Computed values

When amorphous indium gallium zinc oxide (In:Ga:Zn = 2:1:2 in atomic ratio) with interstitial fluorine (mean over sites, Fermi level at the conduction band minimum, against ½F2) is calculated with r2SCAN meta-GGA (remark: a learned potential made the glass; not checked against measurements), the E^f (q = -1) is -2.93 eV.

When oxygen interstitial (O_i) in amorphous Ga-Zn oxide with Ga:Zn = 1:2 (site that forms a peroxide in charge state 0, with one O bonded to Ga at 1.95 Å and Zn at 2.07 and 2.25 Å and the other to Zn at 2.07 and 2.09 Å, EF at the CBM, referenced to ½O2) is calculated with DD-PBE0 (remark: a learned potential made the glass; not checked against measurements, and a related check on crystals missed; one site in one model), the E^f (q = 0) is 0.83 eV and the E^f (q = -2) is -3.27 eV.

When Mo(HCl)NCl3 adsorbed on Mo/N-terminated β-Mo2N(001) is calculated with optB88-vdW//rev-vdW-DF2 (remark: the same calculation in rev-vdW-DF2 missed its lab check; some starts fell apart, so it may be short-lived), the ΔEf [Mo(s), HCl(g), NH3(g), H2(g) reference] is -5.48 eV.

We ran r2SCAN+rVV10//rev-vdW-DF2 on Hf(N(CH3)2)2(NH) adsorbed on Hf/N-terminated HfN(100) (remark: the same calculation in rev-vdW-DF2 missed its lab check; the program warned about an electronic state) and found that its ΔEf [Hf(s), CH4(g), NH3(g), H2(g) reference] is -0.54 eV.

When N_O in amorphous In-Zn oxide (In:Zn = 2:1) (threefold O site in the pristine host with Zn at 1.90 Å and In at 2.05 and 2.08 Å, EF = EC, ½N2 and ½O2 as references) is calculated with HISS (remark: a learned potential made the glass; not checked against measurements, and a related check on crystals missed; one site in one model), the E^f (q = +1) is 5.23 eV.

We ran rev-vdW-DF2 on the CH3N(CH)CH2CN(CH3)CH3 adsorbate on Ni(111) (remark: this method missed its lab check) and found that its formation energy relative to CH4(g), NH3(g) and H2(g) is 5.78 eV.

We ran HSE06 hybrid DFT on an intact N2 molecule in the interstitial space of amorphous In–Ga–Zn oxide (In/Ga/Zn = 3/1/2) (relative to N2 gas with EF at the conduction band minimum, for a void-adjacent site whose q = 0 configuration is N2 bound end-on to Zn at 2.27 Å, distal N not metal-bound) (remark: a learned potential made the glass; not checked against measurements; without dispersion; one site in one model) and found that its E^f (q = 0) is 1.39 eV.

When SiH3SiH2 adsorbed on Si-terminated ZrSi2(021) (axes c < a < b) is calculated with optB88-vdW//rev-vdW-DF2 (remark: the same calculation in rev-vdW-DF2 missed its lab check), the ΔE_form (ref. SiH4(g) and H2(g)) is -1.16 eV.

When adsorbed N atom on F-precovered Rh(111), F precoverage 13.9 × 10¹⁴ cm⁻² (lateral cell area: 1.01 nm²) is calculated with rev-vdW-DF2 (remark: this method missed its lab check on clean surfaces), the ΔE_form (ref. NH3(g) and H2(g)) is 2.10 eV and the coverage-induced change in adsorption energy from the clean surface (positive if weaker) is 1.74 eV.

When Ta(CH3)(NH)Cl2 adsorbed on the nitrogen-terminated (10-11) face of epsilon-phase TaN is calculated with optB88-vdW//rev-vdW-DF2 (remark: the same calculation in rev-vdW-DF2 missed its lab check; some starts fell apart, so it may be short-lived), the energy of formation from Ta(s), CH4(g), HCl(g), NH3(g) and H2(g) is -5.78 eV.

When Mo(111) with adsorbed cyclo-CCCHCHCH is calculated with rev-vdW-DF2 (remark: this method missed its lab check), the ΔE_form (ref. CH4(g) and H2(g)) is 3.96 eV.

When interstitial F in amorphous In-Ga-Zn oxide (In:Ga:Zn = 10:1:1) (at a site where it rests at charge -1 as a fluoride ion, with F bonded to Zn at 2.05 Å, In at 2.33 Å, In at 2.35 Å, Fermi level at the conduction band minimum, against ½F2) is calculated with DD-PBE0 (remark: a learned potential made the glass; not checked against measurements; one site in one model), the E^f (q = -1) is -2.89 eV.